Simulation summary

With r2SCAN, we obtain for O3-NaScO$_2$ a lattice thermal conductivity along the most conductive direction at room temperature (BTE, r2SCAN) of 15.43 W/(m K).

Calculations on the (10-12) surface of Zr2CAs (P63/mmc) with PBEsol yield an E$_{vac}$ − E$_F$ of 3.34 eV.